First-principles data

Calculations on niobium ruthenium tungsten oxide (Nb2RuWO8) [No. 2] with WC yield a computed bandgap of 0.00 eV.

Calculations on a neutral C vacancy in niobium carbide (NbC) [No. 216] (32 atoms/cell) with DFT (PBE) yield a mean outward NN displacement Δr around the defect of -0.008 Å and a largest displacement of a host atom of 0.073 Å.

Calculations on neutral O in an interstitial position in AsCa6N2Sb [No. 225] (30-site supercell, all Δμ = 0 relative to the elemental phases) with MACE-MPA-0+D3(BJ) (machine-learned potential) yield a formation energy E_f of -3.06 eV.

Calculations on Cd5S2SeTe2 [No. 160] with Stillinger-Weber (force field) yield a V/N of 28.8 Å^3/atom.

With HSE06@PBE, we obtain for yttrium tantalum bromide (YTaBr8) [No. 3] a computed bandgap of 2.73 eV.

With DFT (r2SCAN), we obtain for CdS3SeZn3 [No. 38] an electron effective mass m* of 0.17 m_e.

When Sb2Se3 (Pnma) is measured, the formation enthalpy is -127 kJ/mol (orthorhombic). With rev-vdW-DF2, we obtain for orthorhombic Sb2Se3 [No. 62] a ΔHf of -0.27 eV/atom.

With PBE+D3(BJ), we obtain for a 2D sheet of S3SeSnV [No. 11] (2-layer-thick film) a mean NN distance of 2.420 Å, a thickness d from the bottommost to the topmost atom of 8.757 Å and an average layer-to-layer distance of 5.556 Å.

Calculations on a (10-10)-oriented film of niobium carbide (Nb2C) (≈8 Å thick, Nb → Ti substitution at the outermost Nb sites) with DFT (PBE) yield a mean NN distance of 2.134 Å, a thickness d from the bottommost to the topmost atom of 6.656 Å and a minimum distance d_min from a substitution site to any atom in the rest of the slab of 2.067 Å.

Calculations on an AlAs2B(11-20) slab [No. 160] (9.3 Å thick layer) with PET-OMat-S (machine-learned potential) yield a surface energy σ of 0.53 J/m^2.

With DFT (PBEsol), we obtain for the (110) surface of hafnium zirconium carbide (HfZrC2) [No. 123] (4.6 Å thick layer) a surface energy σ of 1.98 J/m^2.

With DFT (PBEsol), we obtain for an Au-on-Pt substitution in Pt-Hg-In compound PtHgIn [No. 131] (doped with 12.5% gold) (remark: doubtful: the k-mesh, or the interpolation on it, may be too coarse) a density of states N(E) averaged over approximately EF ± 0.4 eV of 0.395 states/eV per atom.